Crystal  Case  Functional  Remark  Mean cation–F bond length for 2-coordinate F on the negatively polarized surface [Å]  Mean QTAIM charge of F coordinated by 2 cations at the negative-polarization surface [e]  Mean cation–O bond length for 2-coordinate O on the negatively polarized surface [Å]  Mean QTAIM charge of O coordinated by 2 cations at the negative-polarization surface [e]  Mean cation–O bond length for 3-coordinate O on the negatively polarized surface [Å]  Mean QTAIM charge of O coordinated by 3 cations at the negative-polarization surface [e]
a free-standing (001) film of 2 cation layers cut from polar orthorhombic (Pca21) ZrO2  polar axis c, with 1 × (F⁻ added on the positive face and O replaced by F on the negative face) per 27 Å² cell, faces named by its polarization as cut  r2SCAN+rVV10  not checked against measurements; the film left that phase as it relaxed, and what it became depends on the search  2.14  -0.76  1.97  -1.20  2.12  -1.32
free-standing (101)-oriented film of polar orthorhombic HfO<sub>2</sub> (Pmn21, 6 cation layers thick)  Miller indices based on a 3.4 × 5.1 × 3.8 Å unit cell, F⁻ adsorption on the positive face and F-for-O substitution on the negative face, 1 of each per 26 Å² surface cell  r2SCAN+rVV10  not checked against measurements; it may have no barrier to the lower form; only metastable  2.13  -0.76  1.98  -1.20  2.16  -1.35